Relaxed structures from a DFT study of interstitial F at the Si core of the basal 90° Shockley partial in SiC (P63mc)

They can include metastable forms and reference structures, such as a clean host or a free molecule. Learned potentials proposed many of the starting structures, and made any amorphous part.

The defect in the dipole's cell (C448FSi448, net moment 1 μB), relaxed in r2SCAN:
897
Lattice="19.5527 -20.1928 -1.5565 17.7566 20.1928 1.5522 0 0 12.3107" pbc="T T T"
Si 8.972 -2.387 -0.184
C 8.889 -5.507 -0.063
C 17.596 -17.963 -0.01
Si 19.382 -17.34 -0.007
C 19.463 -15.446 -0.009
Si 15.95 -14.791 -0.011
Si 21.249 -14.821 -0.01
C 15.975 -12.901 -0.011
C 21.287 -12.918 -0.012
Si 14.209 -12.273 -0.012
Si 19.515 -12.285 -0.011
Si 24.854 -12.305 -0.019
C 14.205 -10.401 -0.013
C 19.522 -10.393 -0.011
C 24.866 -10.393 -0.014
Si 12.429 -9.793 -0.015
Si 17.743 -9.764 -0.011
Si 23.085 -9.751 -0.012
Si 28.434 -9.756 -0.016
C 12.41 -7.919 -0.02
C 17.719 -7.871 -0.01
C 23.077 -7.839 -0.009
C 28.444 -7.826 -0.011
Si 8.882 -7.356 -0.036
Si 14.169 -7.284 -0.012
Si 19.488 -7.239 -0.008
Si 24.86 -7.191 -0.008
Si 30.238 -7.203 -0.018
C 14.127 -5.407 -0.008
C 19.432 -5.349 -0.006
C 24.831 -5.278 -0.003
C 30.269 -5.288 -0.021
Si 10.643 -4.889 -0.019
Si 5.41 -4.814 -0.021
Si 15.87 -4.749 -0.005
Si 21.197 -4.704 -0.007
Si 32.095 -4.694 -0.01
Si 26.627 -4.609 0.022
C 10.65 -3.057 -0.008
C 5.493 -2.928 -0.018
C 15.767 -2.857 0.003
C 21.074 -2.808 -0.01
C 32.194 -2.797 -0.014
Si 13.982 -2.254 0.004
Si 3.794 -2.239 0.012
Si 19.253 -2.197 -0.004
Si 24.643 -2.111 0.012
Si 30.42 -2.107 -0.016
C 13.775 -0.366 0.028
C 19.031 -0.312 -0.004
C 36.027 -0.303 -0.004
C 26.574 -2.682 0.068
C 4.06 -0.345 0.073
Si 5.935 0.244 0.123
Si 11.983 0.229 0.071
Si 9.402 0.204 1.202
C 8.072 -3.03 1.363
C 8.965 2.096 1.414
C 20.242 -17.978 1.536
C 22.125 -15.463 1.53
C 16.815 -15.43 1.528
Si 18.591 -14.806 1.528
Si 23.923 -14.848 1.522
C 13.327 -12.883 1.526
C 18.627 -12.91 1.527
C 23.956 -12.935 1.522
Si 16.86 -12.28 1.527
Si 22.181 -12.291 1.526
C 11.548 -10.415 1.524
C 16.861 -10.396 1.527
C 22.192 -10.39 1.527
C 27.54 -10.404 1.522
Si 9.772 -9.812 1.521
Si 15.085 -9.776 1.527
Si 20.409 -9.759 1.529
Si 25.761 -9.748 1.525
C 9.764 -7.947 1.51
C 15.062 -7.893 1.526
C 20.391 -7.858 1.53
C 25.764 -7.825 1.529
Si 11.528 -7.328 1.525
Si 16.822 -7.256 1.529
Si 22.167 -7.221 1.53
Si 27.552 -7.179 1.532
C 6.258 -5.459 1.516
C 11.507 -5.466 1.529
C 16.769 -5.37 1.533
C 22.117 -5.324 1.532
C 27.563 -5.259 1.541
Si 8.029 -4.879 1.457
Si 13.239 -4.788 1.53
Si 18.522 -4.725 1.533
Si 23.891 -4.669 1.533
Si 29.397 -4.653 1.533
C 2.895 -2.872 1.542
C 13.163 -2.897 1.542
C 18.403 -2.831 1.537
C 23.764 -2.77 1.534
C 29.483 -2.764 1.535
Si 6.374 -2.359 1.527
Si 11.392 -2.311 1.526
Si 16.601 -2.216 1.543
Si 21.921 -2.169 1.534
Si 33.14 -2.173 1.533
C 21.648 -0.286 1.532
F 26.121 -0.298 1.528
C 33.408 -0.282 1.521
Si 19.857 0.331 1.539
Si 35.192 0.337 1.535
Si 30.059 0.399 1.528
Si 24.747 0.495 1.528
C 19.707 2.223 1.542
C 24.917 2.313 1.548
C 30.118 2.3 1.547
Si 5.185 2.799 1.545
Si 10.748 2.759 1.516
Si 16.143 2.824 1.546
Si 21.449 2.869 1.542
Si 31.886 2.903 1.541
C 5.251 4.7 1.536
C 10.685 4.662 1.531
C 16.061 4.714 1.543
C 21.387 4.75 1.543
C 31.934 4.787 1.542
Si 7.057 5.311 1.509
Si 12.466 5.318 1.54
Si 17.831 5.357 1.542
Si 23.14 5.397 1.546
Si 28.421 5.447 1.545
C 7.078 7.234 1.527
C 12.442 7.229 1.541
C 17.795 7.251 1.542
C 23.116 7.276 1.543
C 28.421 7.313 1.541
Si 10.654 7.858 1.538
Si 16.01 7.871 1.543
Si 21.339 7.885 1.542
Si 26.649 7.909 1.543
C 10.658 9.776 1.541
C 16.007 9.765 1.544
C 21.329 9.762 1.541
C 26.642 9.77 1.536
Si 14.229 10.404 1.544
Si 19.558 10.395 1.543
Si 24.867 10.378 1.538
C 24.866 12.246 1.534
C 14.254 12.309 1.546
C 19.573 12.285 1.544
Si 16.043 12.929 1.547
Si 21.349 12.896 1.542
C 16.102 14.822 1.55
C 21.392 14.778 1.543
Si 27.702 -2.059 1.569
C 11.15 -0.421 1.593
C 1.354 -0.316 1.554
C 16.376 -0.33 1.56
C 28.315 -0.204 1.629
Si 3.159 0.303 1.569
Si 14.558 0.286 1.584
C 3.359 2.196 1.552
C 14.373 2.179 1.551
Si 26.679 2.923 1.575
C 26.661 4.8 1.557
Si 17.897 15.449 1.55
C 18.015 17.345 1.556
Si 16.268 17.994 1.554
C 6.746 -0.523 1.759
C 8.277 -0.528 2.473
Si 8.807 -2.359 2.906
Si 8.882 -7.344 3.044
C 8.878 -5.483 3.019
Si 10.616 -4.833 3.049
C 30.871 -0.247 3.048
Si 7.941 2.721 2.973
C 7.954 4.645 3.027
C 17.586 -17.963 3.07
Si 19.376 -17.339 3.072
C 19.458 -15.446 3.069
Si 15.954 -14.782 3.067
Si 21.246 -14.82 3.067
C 15.979 -12.897 3.067
C 21.285 -12.917 3.065
Si 14.209 -12.279 3.067
Si 19.513 -12.286 3.067
Si 24.856 -12.307 3.058
C 14.207 -10.405 3.066
C 19.521 -10.394 3.067
C 24.868 -10.394 3.064
Si 12.431 -9.798 3.062
Si 17.742 -9.766 3.067
Si 23.086 -9.751 3.066
Si 28.433 -9.755 3.064
C 12.417 -7.929 3.058
C 17.718 -7.873 3.068
C 23.077 -7.839 3.068
C 28.444 -7.825 3.072
Si 14.171 -7.285 3.063
Si 19.487 -7.24 3.069
Si 24.86 -7.191 3.068
Si 30.238 -7.202 3.076
C 14.13 -5.407 3.065
C 19.43 -5.35 3.072
C 24.832 -5.278 3.069
C 30.269 -5.288 3.086
Si 5.411 -4.82 3.065
Si 15.87 -4.746 3.072
Si 21.195 -4.706 3.072
Si 32.096 -4.696 3.076
Si 26.625 -4.602 3.065
C 5.499 -2.942 3.073
C 10.573 -2.938 3.057
C 15.764 -2.853 3.08
C 21.068 -2.811 3.074
C 32.2 -2.802 3.082
C 26.57 -2.667 3.053
Si 3.789 -2.248 3.082
Si 13.973 -2.248 3.087
Si 19.249 -2.196 3.078
Si 24.64 -2.117 3.06
Si 30.432 -2.108 3.074
C 13.689 -0.365 3.141
C 3.977 -0.35 3.112
C 19.02 -0.312 3.078
C 36.024 -0.302 3.086
C 24.192 -0.246 3.097
Si 5.768 0.241 3.147
Si 0.519 0.322 3.099
Si 17.225 0.313 3.088
Si 22.425 0.357 3.107
Si 32.605 0.362 3.069
C 6.071 2.132 3.068
C 11.656 2.121 3.087
C 17.056 2.206 3.084
C 22.328 2.25 3.087
C 32.728 2.258 3.079
C 27.544 2.362 3.125
Si 2.494 2.833 3.095
Si 13.445 2.784 3.091
Si 18.809 2.846 3.082
Si 24.061 2.916 3.104
Si 34.5 2.873 3.08
Si 29.293 2.993 3.083
C 13.373 4.683 3.081
C 18.733 4.732 3.081
C 24.026 4.784 3.089
C 29.304 4.846 3.077
Si 9.757 5.282 3.065
Si 15.152 5.337 3.083
Si 20.492 5.375 3.082
Si 25.784 5.424 3.091
Si 31.075 5.435 3.079
C 9.758 7.212 3.075
C 15.12 7.24 3.082
C 20.459 7.262 3.081
C 25.769 7.295 3.082
Si 7.978 7.868 3.069
Si 13.331 7.863 3.082
Si 18.68 7.879 3.081
Si 23.994 7.896 3.081
Si 29.309 7.913 3.079
C 13.332 9.769 3.083
C 18.672 9.765 3.082
C 23.984 9.763 3.077
Si 11.554 10.422 3.081
Si 16.898 10.4 3.083
Si 22.212 10.387 3.08
C 11.571 12.345 3.085
C 16.921 12.297 3.085
C 22.218 12.267 3.08
Si 18.702 12.917 3.084
Si 23.991 12.865 3.073
Si 13.37 12.951 3.085
C 13.42 14.848 3.088
C 18.758 14.806 3.087
Si 20.543 15.426 3.085
Si 15.231 15.466 3.089
C 15.346 17.362 3.093
Si 18.919 17.979 3.097
Si 11.813 0.22 3.188
Si 27.911 0.551 3.372
Si 8.339 0.214 4.294
C 8.058 -3.009 4.496
Si 29.98 0.535 4.479
C 8.795 2.083 4.503
C 20.238 -17.977 4.61
C 22.123 -15.462 4.605
C 16.809 -15.434 4.607
Si 18.588 -14.809 4.608
Si 23.922 -14.846 4.597
C 13.323 -12.892 4.605
C 18.625 -12.912 4.606
C 23.955 -12.935 4.597
Si 16.858 -12.281 4.607
Si 22.18 -12.292 4.603
C 11.549 -10.414 4.601
C 16.86 -10.397 4.606
C 22.192 -10.391 4.605
C 27.539 -10.405 4.599
Si 9.772 -9.813 4.595
Si 15.084 -9.776 4.604
Si 20.409 -9.759 4.606
Si 25.761 -9.748 4.602
C 9.765 -7.949 4.582
C 15.06 -7.892 4.604
C 20.391 -7.858 4.608
C 25.761 -7.823 4.607
Si 11.527 -7.325 4.588
Si 16.821 -7.256 4.607
Si 22.168 -7.221 4.608
Si 27.545 -7.171 4.609
C 6.258 -5.465 4.597
C 11.505 -5.46 4.582
C 16.767 -5.371 4.61
C 22.119 -5.324 4.611
C 27.535 -5.235 4.618
Si 8.021 -4.87 4.556
Si 13.245 -4.799 4.604
Si 18.521 -4.726 4.612
Si 23.898 -4.671 4.611
Si 29.342 -4.597 4.607
C 2.897 -2.867 4.623
C 13.178 -2.919 4.614
C 18.401 -2.833 4.617
C 23.789 -2.773 4.612
C 29.342 -2.621 4.604
Si 11.411 -2.365 4.627
Si 6.378 -2.3 4.609
Si 16.601 -2.216 4.62
Si 21.924 -2.174 4.616
Si 33.141 -2.173 4.615
Si 27.37 -2.055 4.649
C 1.369 -0.317 4.647
C 16.389 -0.33 4.628
C 21.611 -0.299 4.624
C 33.387 -0.282 4.624
Si 14.582 0.288 4.642
Si 19.839 0.328 4.625
Si 35.178 0.338 4.627
Si 25.066 0.388 4.602
C 3.373 2.19 4.637
C 14.388 2.181 4.625
C 19.7 2.222 4.622
C 24.952 2.284 4.626
C 30.149 2.387 4.618
Si 10.679 2.687 4.599
Si 5.205 2.784 4.629
Si 16.15 2.827 4.623
Si 21.443 2.871 4.623
Si 31.9 2.935 4.618
C 10.652 4.622 4.611
C 5.258 4.69 4.616
C 16.066 4.716 4.621
C 21.384 4.753 4.621
C 26.663 4.822 4.635
C 31.945 4.808 4.617
Si 7.064 5.298 4.588
Si 12.449 5.298 4.617
Si 17.833 5.358 4.621
Si 23.136 5.409 4.621
Si 28.427 5.44 4.625
C 7.081 7.226 4.604
C 12.434 7.218 4.618
C 17.796 7.253 4.62
C 23.113 7.283 4.618
C 28.426 7.309 4.62
Si 10.652 7.859 4.615
Si 16.011 7.872 4.62
Si 21.337 7.888 4.619
Si 26.651 7.906 4.619
C 10.658 9.776 4.619
C 16.007 9.766 4.621
C 21.327 9.764 4.619
C 26.643 9.767 4.611
Si 14.23 10.406 4.621
Si 19.557 10.395 4.621
Si 24.868 10.38 4.614
C 14.254 12.311 4.624
C 19.573 12.285 4.622
C 24.867 12.25 4.611
Si 16.043 12.93 4.624
Si 21.348 12.896 4.62
C 16.102 14.824 4.628
C 21.391 14.777 4.622
Si 17.898 15.45 4.628
C 18.015 17.348 4.635
Si 16.266 17.995 4.634
C 6.595 -0.403 4.689
C 26.864 -0.223 4.722
Si 3.186 0.298 4.67
Si 26.673 2.961 4.651
C 11.019 -0.535 4.837
C 9.479 -0.555 5.514
Si 8.973 -2.388 5.971
C 17.584 -17.965 6.145
Si 19.376 -17.342 6.149
C 19.459 -15.448 6.146
Si 15.942 -14.796 6.145
Si 21.247 -14.822 6.145
C 15.972 -12.905 6.144
C 21.286 -12.919 6.143
Si 14.207 -12.277 6.143
Si 19.514 -12.287 6.144
Si 24.854 -12.306 6.136
C 14.204 -10.403 6.142
C 19.521 -10.394 6.144
C 24.866 -10.394 6.141
Si 12.428 -9.793 6.139
Si 17.742 -9.765 6.144
Si 23.084 -9.752 6.144
Si 28.433 -9.756 6.138
C 12.41 -7.919 6.135
C 17.718 -7.873 6.145
C 23.075 -7.842 6.147
C 28.443 -7.826 6.144
Si 8.883 -7.357 6.119
Si 14.169 -7.284 6.143
Si 19.487 -7.241 6.147
Si 24.858 -7.195 6.147
Si 30.236 -7.201 6.138
C 8.889 -5.507 6.092
C 14.126 -5.407 6.147
C 19.43 -5.351 6.15
C 30.263 -5.283 6.134
Si 10.643 -4.889 6.136
Si 5.411 -4.814 6.134
Si 32.086 -4.687 6.145
C 10.651 -3.057 6.147
C 5.494 -2.928 6.137
C 32.17 -2.782 6.141
Si 30.381 -2.104 6.13
C 24.209 -0.261 6.117
C 30.657 -0.215 6.092
Si 22.461 0.35 6.142
Si 32.506 0.371 6.133
C 11.683 2.122 6.143
Si 7.952 2.725 6.091
C 7.958 4.648 6.126
Si 9.758 5.286 6.145
Si 7.978 7.867 6.146
C 24.827 -5.284 6.153
Si 15.87 -4.749 6.15
Si 21.194 -4.708 6.151
Si 26.618 -4.613 6.177
C 15.766 -2.857 6.158
C 21.069 -2.814 6.154
C 26.557 -2.677 6.228
Si 13.982 -2.254 6.16
Si 3.795 -2.239 6.167
Si 19.249 -2.198 6.157
Si 24.63 -2.115 6.17
C 13.774 -0.366 6.184
C 4.062 -0.346 6.229
C 19.017 -0.314 6.17
C 36.019 -0.303 6.162
Si 11.983 0.229 6.227
Si 0.507 0.323 6.174
Si 17.215 0.311 6.175
C 6.101 2.142 6.184
C 17.054 2.205 6.166
C 22.335 2.247 6.152
C 32.706 2.257 6.157
C 27.513 2.352 6.205
Si 2.49 2.835 6.169
Si 13.457 2.796 6.154
Si 18.81 2.844 6.163
Si 24.058 2.932 6.15
Si 29.272 2.943 6.168
Si 34.488 2.868 6.161
C 13.377 4.69 6.156
C 18.733 4.731 6.161
C 24.024 4.8 6.152
C 29.294 4.816 6.164
Si 15.155 5.341 6.158
Si 20.494 5.375 6.161
Si 25.781 5.438 6.167
Si 31.066 5.422 6.158
C 9.758 7.214 6.152
C 15.121 7.242 6.158
C 20.46 7.262 6.16
C 25.768 7.305 6.159
Si 13.332 7.862 6.156
Si 18.68 7.879 6.16
Si 23.993 7.899 6.158
Si 29.311 7.916 6.156
C 13.334 9.767 6.159
C 18.672 9.765 6.16
C 23.983 9.765 6.154
Si 11.556 10.418 6.159
Si 16.898 10.4 6.161
Si 22.211 10.388 6.157
C 11.577 12.334 6.164
C 16.92 12.298 6.163
C 22.218 12.267 6.157
Si 13.372 12.95 6.165
Si 18.702 12.918 6.162
Si 23.992 12.862 6.152
C 13.424 14.848 6.17
C 18.758 14.808 6.166
Si 20.543 15.429 6.164
Si 15.231 15.466 6.168
C 15.346 17.363 6.173
Si 18.92 17.98 6.178
Si 5.936 0.244 6.279
Si 27.156 0.537 6.467
Si 9.402 0.204 7.357
C 8.072 -3.03 7.519
Si 8.03 -4.879 7.612
Si 25.07 0.532 7.56
C 8.965 2.096 7.569
C 20.24 -17.979 7.689
C 22.124 -15.464 7.685
C 16.81 -15.432 7.683
Si 18.588 -14.808 7.683
Si 23.923 -14.848 7.677
C 13.327 -12.884 7.683
C 18.625 -12.911 7.683
C 23.956 -12.936 7.677
Si 16.858 -12.281 7.682
Si 22.18 -12.293 7.681
C 11.549 -10.412 7.679
C 16.86 -10.398 7.682
C 22.192 -10.391 7.682
C 27.54 -10.404 7.677
Si 9.772 -9.812 7.676
Si 15.084 -9.777 7.681
Si 20.409 -9.76 7.684
Si 25.761 -9.75 7.68
C 9.763 -7.947 7.665
C 15.061 -7.894 7.681
C 20.39 -7.86 7.685
C 25.762 -7.828 7.685
Si 11.528 -7.328 7.68
Si 16.821 -7.257 7.684
Si 22.166 -7.224 7.686
Si 27.55 -7.183 7.687
C 6.258 -5.459 7.671
C 11.507 -5.466 7.684
C 16.767 -5.372 7.688
C 22.115 -5.33 7.689
C 27.557 -5.264 7.695
Si 13.238 -4.788 7.685
Si 18.52 -4.727 7.69
Si 23.889 -4.674 7.69
Si 29.387 -4.651 7.688
C 2.895 -2.872 7.697
C 13.163 -2.897 7.698
C 18.4 -2.835 7.695
C 23.766 -2.779 7.695
C 29.455 -2.754 7.691
Si 6.374 -2.359 7.682
Si 11.392 -2.311 7.682
Si 16.598 -2.217 7.7
Si 21.927 -2.175 7.693
Si 33.119 -2.171 7.688
Si 27.658 -2.096 7.738
C 11.15 -0.421 7.748
C 1.356 -0.317 7.708
C 16.37 -0.331 7.72
C 21.67 -0.293 7.695
C 33.35 -0.278 7.675
Si 3.159 0.303 7.724
Si 14.555 0.285 7.742
Si 19.871 0.329 7.702
Si 35.162 0.337 7.69
Si 29.93 0.396 7.691
C 3.359 2.195 7.707
C 14.372 2.179 7.707
C 19.714 2.222 7.699
C 30.086 2.287 7.709
C 24.907 2.385 7.699
Si 5.185 2.799 7.7
Si 10.748 2.759 7.671
Si 16.142 2.824 7.703
Si 21.459 2.866 7.696
Si 31.862 2.892 7.7
Si 26.658 2.997 7.732
C 5.251 4.7 7.691
C 10.685 4.662 7.686
C 16.061 4.715 7.699
C 21.391 4.75 7.699
C 26.663 4.849 7.715
C 31.924 4.779 7.698
Si 7.057 5.311 7.664
Si 12.466 5.319 7.695
Si 17.831 5.358 7.699
Si 23.143 5.403 7.701
Si 28.428 5.454 7.699
C 7.078 7.234 7.682
C 12.442 7.229 7.696
C 17.795 7.252 7.698
C 23.116 7.281 7.698
C 28.426 7.319 7.695
Si 10.653 7.858 7.693
Si 16.01 7.872 7.698
Si 21.34 7.887 7.698
Si 26.651 7.912 7.697
C 10.658 9.776 7.697
C 16.006 9.766 7.699
C 21.328 9.764 7.697
C 26.643 9.772 7.69
Si 14.229 10.404 7.699
Si 19.558 10.396 7.698
Si 24.867 10.379 7.693
C 24.866 12.247 7.689
C 14.254 12.31 7.703
C 19.574 12.286 7.7
Si 16.043 12.93 7.703
Si 21.349 12.897 7.697
C 16.101 14.824 7.707
C 21.392 14.779 7.699
Si 17.896 15.45 7.706
C 18.012 17.346 7.713
Si 16.263 17.995 7.712
C 28.152 -0.242 7.823
C 6.747 -0.523 7.914
C 8.277 -0.528 8.628
Si 8.808 -2.359 9.062
Si 7.941 2.721 9.128
C 17.588 -17.963 9.221
Si 19.376 -17.339 9.225
C 19.459 -15.446 9.223
Si 15.955 -14.782 9.223
Si 21.246 -14.82 9.222
C 15.979 -12.896 9.223
C 21.285 -12.917 9.22
Si 14.211 -12.276 9.222
Si 19.513 -12.286 9.222
Si 24.856 -12.308 9.213
C 14.207 -10.404 9.221
C 19.521 -10.394 9.223
C 24.868 -10.395 9.219
Si 12.431 -9.798 9.219
Si 17.742 -9.766 9.222
Si 23.085 -9.753 9.222
Si 28.433 -9.756 9.219
C 12.416 -7.929 9.214
C 17.718 -7.873 9.223
C 23.076 -7.842 9.224
C 28.443 -7.827 9.227
Si 8.882 -7.343 9.2
Si 14.171 -7.285 9.218
Si 19.487 -7.241 9.225
Si 24.859 -7.196 9.224
Si 30.236 -7.202 9.231
C 8.878 -5.483 9.175
C 14.129 -5.408 9.22
C 19.43 -5.352 9.228
C 24.83 -5.286 9.225
C 30.265 -5.284 9.24
Si 5.411 -4.82 9.22
Si 10.616 -4.834 9.205
Si 15.869 -4.747 9.227
Si 21.195 -4.708 9.227
Si 32.091 -4.693 9.231
Si 26.622 -4.621 9.223
C 5.499 -2.942 9.228
C 10.573 -2.938 9.212
C 15.762 -2.854 9.236
C 21.07 -2.816 9.229
C 32.185 -2.796 9.238
C 26.567 -2.69 9.212
Si 3.79 -2.248 9.237
Si 13.972 -2.248 9.242
Si 19.251 -2.2 9.232
Si 24.674 -2.113 9.201
Si 30.41 -2.103 9.237
C 19.025 -0.316 9.231
C 36.018 -0.302 9.23
C 24.391 -0.23 9.169
C 30.775 -0.237 9.223
Si 0.515 0.321 9.249
Si 17.229 0.312 9.243
Si 22.539 0.361 9.206
Si 32.545 0.363 9.231
C 6.071 2.132 9.223
C 11.656 2.121 9.242
C 17.06 2.206 9.239
C 22.347 2.248 9.237
C 32.714 2.255 9.235
Si 2.493 2.832 9.249
Si 13.445 2.784 9.246
Si 18.814 2.846 9.235
Si 24.067 2.93 9.249
Si 34.49 2.869 9.234
Si 29.283 2.988 9.245
C 7.954 4.644 9.182
C 13.372 4.683 9.236
C 18.735 4.732 9.236
C 24.028 4.8 9.25
C 29.301 4.845 9.234
Si 9.757 5.282 9.22
Si 15.151 5.338 9.238
Si 20.495 5.375 9.236
Si 31.073 5.433 9.237
C 9.758 7.211 9.23
C 15.119 7.241 9.237
C 20.461 7.262 9.236
C 25.768 7.31 9.239
Si 7.978 7.867 9.225
Si 13.331 7.863 9.237
Si 18.681 7.879 9.236
Si 23.992 7.9 9.237
Si 29.311 7.917 9.234
C 13.331 9.769 9.238
C 18.672 9.765 9.237
C 23.982 9.766 9.233
Si 11.553 10.423 9.236
Si 16.899 10.4 9.238
Si 22.211 10.388 9.235
C 11.57 12.347 9.24
C 16.921 12.297 9.24
C 22.218 12.268 9.235
Si 18.702 12.917 9.24
Si 23.991 12.865 9.228
Si 13.369 12.954 9.24
C 18.758 14.807 9.243
C 13.415 14.854 9.242
Si 20.543 15.426 9.24
Si 15.226 15.469 9.244
C 15.333 17.368 9.247
C 13.687 -0.366 9.298
C 3.978 -0.35 9.267
Si 5.769 0.241 9.302
Si 11.812 0.22 9.344
C 27.521 2.385 9.273
Si 25.781 5.446 9.25
Si 18.919 17.979 9.252
Si 27.826 0.565 9.491
Si 8.339 0.214 10.449
C 9.765 -7.949 10.738
Si 11.527 -7.325 10.744
C 11.505 -5.461 10.738
Si 8.021 -4.87 10.711
C 8.058 -3.009 10.652
C 21.664 -0.294 10.73
C 8.794 2.083 10.659
Si 7.064 5.298 10.744
C 20.24 -17.977 10.764
C 22.124 -15.461 10.759
C 16.814 -15.431 10.762
Si 18.591 -14.807 10.763
Si 23.922 -14.846 10.753
C 13.327 -12.884 10.762
C 18.627 -12.91 10.762
C 23.955 -12.934 10.753
Si 16.86 -12.279 10.762
Si 22.181 -12.292 10.758
C 11.549 -10.414 10.758
C 16.86 -10.396 10.762
C 22.192 -10.391 10.76
C 27.539 -10.405 10.754
Si 9.772 -9.813 10.752
Si 15.084 -9.775 10.76
Si 20.41 -9.758 10.761
Si 25.761 -9.749 10.758
C 15.061 -7.891 10.759
C 20.392 -7.857 10.763
C 25.762 -7.825 10.763
Si 16.822 -7.256 10.762
Si 22.169 -7.219 10.763
Si 27.547 -7.174 10.765
C 6.258 -5.465 10.752
C 16.767 -5.371 10.765
C 22.123 -5.321 10.765
C 27.539 -5.241 10.774
Si 13.245 -4.799 10.759
Si 18.521 -4.726 10.767
Si 23.903 -4.664 10.763
Si 29.345 -4.6 10.768
C 2.897 -2.867 10.777
C 13.177 -2.919 10.77
C 18.401 -2.834 10.771
C 23.804 -2.759 10.757
C 29.347 -2.621 10.771
Si 11.411 -2.365 10.782
Si 6.378 -2.3 10.764
Si 16.601 -2.217 10.774
Si 21.939 -2.174 10.759
Si 33.144 -2.174 10.766
Si 27.379 -2.073 10.801
C 6.595 -0.403 10.844
C 1.369 -0.317 10.797
C 16.389 -0.331 10.78
C 33.395 -0.284 10.757
Si 3.186 0.298 10.823
Si 14.582 0.288 10.797
Si 19.866 0.329 10.756
Si 35.181 0.337 10.769
Si 25.11 0.405 10.772
Si 29.925 0.545 10.754
C 3.373 2.19 10.791
C 14.389 2.181 10.779
C 19.709 2.221 10.773
C 24.959 2.294 10.78
C 30.148 2.399 10.778
Si 10.678 2.687 10.755
Si 5.205 2.784 10.784
Si 16.151 2.827 10.777
Si 21.451 2.869 10.77
Si 31.9 2.934 10.774
Si 26.67 2.985 10.801
C 10.652 4.622 10.766
C 5.258 4.69 10.771
C 16.066 4.716 10.775
C 21.387 4.751 10.774
C 26.663 4.839 10.789
C 31.946 4.809 10.776
Si 12.448 5.298 10.772
Si 17.834 5.358 10.775
Si 23.138 5.409 10.78
Si 28.43 5.45 10.78
C 7.081 7.226 10.76
C 12.434 7.218 10.773
C 17.796 7.253 10.775
C 23.114 7.284 10.778
C 28.426 7.316 10.775
Si 10.652 7.858 10.77
Si 16.011 7.872 10.775
Si 21.338 7.888 10.776
Si 26.651 7.909 10.778
C 10.658 9.776 10.774
C 16.007 9.766 10.776
C 21.327 9.764 10.774
C 26.642 9.77 10.769
Si 14.23 10.406 10.776
Si 19.557 10.395 10.776
Si 24.868 10.381 10.771
C 14.254 12.312 10.777
C 19.573 12.285 10.778
C 24.867 12.251 10.766
Si 16.043 12.931 10.778
Si 21.348 12.896 10.775
C 16.101 14.825 10.78
C 21.391 14.777 10.777
Si 17.897 15.451 10.782
C 18.012 17.348 10.788
Si 16.263 17.995 10.786
C 26.862 -0.239 10.867
C 11.018 -0.535 10.992
C 9.479 -0.555 11.67
Si 7.952 2.725 12.247
C 24.194 -0.24 12.261
C 30.795 -0.237 12.267
Si 0.511 0.323 12.324
Si 17.221 0.312 12.321
Si 22.436 0.358 12.271
Si 32.571 0.364 12.288
Si 27.844 0.555 12.256
C 6.101 2.142 12.34
C 11.683 2.122 12.298
C 17.056 2.205 12.318
C 22.332 2.251 12.308
C 32.724 2.257 12.31
C 27.534 2.375 12.334
Si 2.491 2.836 12.323
Si 13.458 2.796 12.309
Si 18.811 2.843 12.314
Si 24.064 2.92 12.301
Si 34.499 2.871 12.314
Si 29.296 2.981 12.323
C 7.958 4.648 12.281
C 13.377 4.69 12.311
C 18.733 4.73 12.314
C 24.027 4.787 12.315
C 29.303 4.841 12.323
Si 9.758 5.286 12.3
Si 15.155 5.341 12.312
Si 20.493 5.374 12.314
Si 25.784 5.429 12.329
Si 31.075 5.434 12.315
C 9.758 7.214 12.307
C 15.121 7.242 12.313
C 20.46 7.261 12.314
C 25.768 7.298 12.319
Si 7.978 7.867 12.302
Si 13.332 7.862 12.311
Si 18.68 7.879 12.315
Si 23.994 7.897 12.315
Si 29.31 7.915 12.314
C 13.334 9.767 12.313
C 18.672 9.765 12.315
C 23.983 9.764 12.311
Si 11.556 10.417 12.313
Si 16.898 10.4 12.316
Si 22.211 10.387 12.313
C 11.577 12.334 12.317
C 16.92 12.297 12.317
C 22.218 12.266 12.313
Si 13.372 12.949 12.318
Si 18.702 12.918 12.317
Si 23.992 12.863 12.307
C 13.425 14.846 12.321
C 18.758 14.808 12.32
Si 20.543 15.429 12.319
Si 15.232 15.465 12.322
C 15.349 17.362 12.325
Si 18.92 17.98 12.331
